First-principles data

compound & space group & functional & remark & 300 K intrinsic carrier concentration [per cm³] & 600 K intrinsic carrier concentration [per cm³] & 900 K intrinsic carrier concentration [per cm³] \\
\hline
trigonal HfAl$_4$C$_4$ & P$\bar{3}$m1 & r2SCAN+SOC & The undoped crystal's own electrons and holes change the coefficient by 10 μV/K or more up to 10²¹ per cm³ at 300 K, up to 10²¹ at 600 K and up to 10²¹ at 900 K, and the second set's often at heavier doping and lower temperature too. Those values, of which some even have their sign reversed, hang on the overlap, and on giving electrons and holes the same relaxation time. r2SCAN can close a real gap. HSE06 gives these bands no gap & 7.5e+20 & 7.9e+20 & 8.4e+20 \\